Computed values

monoclinic Ac2Ge2O7 (#14) by HSE06 hybrid DFT → theoretical energy band gap 5.46 eV
BeZnAs2 (Pca21) by HSEsol → theoretical direct gap Eg^dir 1.66 eV, ρ 5.48 g/cm³, energy above the convex hull of competing phases 97 meV atom⁻¹
bixbyite In2O3 (Ia-3) by HSE06 hybrid DFT → enthalpy of formation -1.63 eV/atom [experimental value: formation enthalpy -1.92 eV/atom (C-M2O3 type, 298 K)]
orthorhombic Ti3Sr3O8 (#47) by r2SCAN, from the Fermi surface → direction-averaged plasma frequency 2.51 eV
cubic AcAs (#225), temperature: 300 by r2SCAN meta-GGA → c-axis lattice thermal conductivity at 300 K from the Boltzmann transport equation with r2SCAN 10.05 W/(m K)
GaO (Pnnm) by r2SCAN meta-GGA → V/N 14.8 Å³/atom
ZrTiO4 (P2/c), temperature: 300 by Boltzmann equation in PET-MAD, on a structure that the potential relaxed and DFT didn't → average lattice thermal conductivity at 300 K from the Boltzmann transport equation with a machine-learned potential 5.64 W/(m K), maximum directional lattice thermal conductivity κ_lat at T = 300 K (BTE with MLIP force constants) 7.14 W/(m K), smallest eigenvalue of κ_lat (ML potential, phonon BTE, T = 300 K) 3.89 W/(m K), κph anisotropy ratio (max/min, 300 K, MLFF + BTE) 1.84, mean phonon thermal conductivity κph at 300 K for isotopically pure material (Boltzmann transport, machine-learned force field) 5.68 W/(m K), phonon ⟨Γ/ω⟩ at 300 K (MLIP, BTE) 2.70 %
cubic Sc8O7 (#225) by r2SCAN meta-GGA → net spin moment 0.00 Bohr magnetons per atom